Simulation summary

## trigonal La2Au4SnSb in P-3m1, No. 164
DFT (r2SCAN) results
hyperbolic window width: 0.00 eV
absorptive part ε2 of the interband dielectric function averaged from 800 to 2500 nm: 36